Computed values

Compound, System, Functional, Remark, "ΔE(passivation) with F2 molecules as the source or sink of atoms, for εF at midgap in GaN (negative values exothermic) [eV]", "Passivation reaction energy (negative if exothermic) from 2 HF, releasing H2 (Fermi level at mid-gap of GaN) [eV]"
N vacancy with added 2 F near the interface of pseudomorphic Al0.25Ga0.75N on GaN(0001), "1.6 Å into the GaN from interface 1, the Ga face, (0001), of GaN against Al0.25Ga0.75N", HISS, one site in one model; not checked against measurements, -7.38, -1.30